Simulation summary

[DFT-r2SCAN] O vacancy with added H near the interface of SiO2 on the polar faces of 4H-SiC, 3.1 Å deep in amorphous SiO2 measured from interface 1, SiO2 on the (0001) Si face of 4H-SiC (remark: one site in one model; this method missed its lab check): Si-H bond length (charge state +1) = 1.460 Å, harmonic Si-H stretch wavenumber (charge state +1) = 2353 cm-1, anharmonic Si-H stretch wavenumber (charge state +1) = 2293 cm-1, harmonic Si-D stretch wavenumber (charge state +1) = 1693 cm-1, anharmonic Si-D stretch wavenumber (charge state +1) = 1662 cm-1